We ran r2SCAN+D3(BJ)-ATM on monoclinic Li2YSbSe4 (P2/m) and found that its one-third of the trace of the high-frequency dielectric tensor is 8.553 and its orientationally averaged refractive index in the long-wavelength limit is 2.925.
When cubic perovskite RbMgCl3 is calculated with AK13, the one-third of the trace of the high-frequency dielectric tensor is 2.383, the orientationally averaged refractive index in the long-wavelength limit is 1.544 and the optical anisotropy Δn (ne − no) is 0.000.